Calculated properties

r2SCAN predicts that CaNiGe₃ in #107 has a magnetization M of 0.00 μB per atom.